{"compound": "*NH3 → *NH2 + *H on C6H6*-precovered Mo(110), 1.1 C6H6* nm⁻²", "system": "supercell area of 1.75 nm²", "method": "rev-vdW-DF2", "remark": "this method missed its lab check on clean surfaces' barriers; any barrier to entering the layer is left out", "energy of the activated complex relative to the reactant in the gas phase [eV]": -0.26}
{"compound": "H2O2* → 2 OH* on CH3C-precovered Rh(111) (6.0 CH3C/nm²)", "system": "supercell area of 1.01 nm²", "method": "rev-vdW-DF2", "remark": "this method missed its lab check on clean surfaces' barriers; any barrier to entering the layer is left out", "energy of the activated complex relative to the reactant in the gas phase [eV]": -0.57}
{"compound": "dissociation of adsorbed Si3H8 into adsorbed SiH3SiH2SiH2 and H on O-covered, Si-terminated tetragonal MoSi2(112) (12.1 O nm⁻²)", "system": "supercell area of 1.24 nm²", "method": "optB88-vdW//rev-vdW-DF2", "remark": "the same calculation in rev-vdW-DF2 missed its lab check on clean surfaces' barriers; the layer has a lower arrangement that the search missed; the surface itself rearranges; may include a further rebuilding of the surface; any barrier to entering the layer is left out; the saddle is mainly another motion than the bond's breaking", "energy of the activated complex relative to the reactant in the gas phase [eV]": -0.02}
{"compound": "reaction Ru(C6H6)(chd)* → Ru(chd)* + C6H6* on Ru(0001) precovered with 7.5 O per nm²", "system": "1.59 nm² cell, chd: 1,3-cyclohexadiene", "method": "optB88-vdW//rev-vdW-DF2", "remark": "the same calculation in rev-vdW-DF2 missed its lab check on clean surfaces' barriers; any barrier to entering the layer is left out; DFT didn't follow the whole path; the saddle is mainly another motion than the bond's breaking", "energy of the activated complex relative to the reactant in the gas phase [eV]": -0.28}
{"compound": "SiBr2Cl2(ads) → SiBr2Cl(ads) + Cl(ads) on Si-terminated C54-phase TiSi2(111)", "method": "RPBE//rev-vdW-DF2", "energy of the activated complex relative to the reactant in the gas phase [eV]": 1.06}
{"compound": "reaction Al(Cp)* → Al* + (Cp)* on Al-terminated θ-CuAl2(001) precovered with 10.9 Al per nm²", "system": "supercell area of 1.46 nm²", "method": "optB88-vdW//rev-vdW-DF2", "remark": "the same calculation in rev-vdW-DF2 missed its lab check on clean surfaces' barriers", "energy of the activated complex relative to the reactant in the gas phase [eV]": -1.03}
{"compound": "the reaction C6H6* → cyclo[CCHCHCHCHCH]* + H* on Cu(111)", "method": "RPBE//rev-vdW-DF2", "energy of the activated complex relative to the reactant in the gas phase [eV]": 1.88}
{"compound": "F-precovered Ir(211) (11.0 × 10¹⁴ F cm⁻²): N2* → 2 N*", "system": "supercell area of 1.09 nm²", "method": "r²SCAN+rVV10//rev-vdW-DF2", "remark": "the same calculation in rev-vdW-DF2 missed its lab check on clean surfaces' barriers; the barrier may be too high, as the path starts above the reactants' lowest state; the layer rearranges into a higher form than its reference, and a lower one may exist", "energy of the activated complex relative to the reactant in the gas phase [eV]": 1.65, "transition-state energy relative to that on the clean surface, both referenced to the gas phase [eV]": 1.29}
{"compound": "reaction Ni(iPr-dad)2* → Ni(iPr-dad)* + iPr-dad* on Si-terminated NiSi2(111)", "system": "iPr-dad: 1,4-diisopropyl-1,4-diazabutadiene", "method": "RPBE//rev-vdW-DF2", "remark": "the path may rise further; only an estimate, as no saddle converged", "energy of the activated complex relative to the reactant in the gas phase [eV]": 1.41}